{"formula": "[NbCl5(H2O)](aq)", "case": "singlet octahedral complex", "xc": "B3LYP-D4/C-PCM with no outer waters", "shortest niobium–chlorine bond length [Å]": 2.292, "maximum bond length r_max(Nb–Cl) [Å]": 2.360, "Nb–O(H2O) bond length [Å]": 2.220}